r2SCAN+rVV10 predicts that RhVS$_{3}$ [Pnma, #62] has an energy of formation of -0.9 eV/atom.
r2SCAN+U+rVV10 predicts that Sn [P6/mmm] (no spin) has an energy of formation of 0.1 eV/atom. Measurements on Sn (grey, Fd-3m) find a formation enthalpy of -2.1 kJ/mol, or -0.0218 eV/atom (298 K).
r2SCAN+rVV10 predicts that Ag$_{2}$TaNbTe$_{5}$ [P$\bar{1}$, #2] has an energy of formation of -0.3 eV/atom.
r2SCAN+rVV10 gives Sr2AgCdSnBi [P3m1] an energy of formation of -0.7 eV/atom.
r2SCAN meta-GGA gives GdZn$_{3}$O$_{4}$ [P2$_{1}$/m, #11] an energy of formation of -2.1 eV/atom.
r2SCAN meta-GGA predicts that Ta$_{4}$N [I4/mmm, #139] has an energy of formation of -0.6 eV/atom.
r2SCAN meta-GGA predicts that CuSi3 [Cmmm] has an energy of formation of 0.1 eV/atom.
r2SCAN+rVV10 predicts that Ge$_{3}$S$_{5}$ [P2$_{1}$/c, #14] has an energy of formation of -0.4 eV/atom.